First-principles data

We ran MACE-MPA-0 (machine-learned potential) on monoclinic Al2 As1 Ga2 P3 in Pm, monoclinic and found that its mixing energy relative to GaAlAs2 and GaAlP2 in the Pmc21 structure is 3.655 meV atom⁻¹.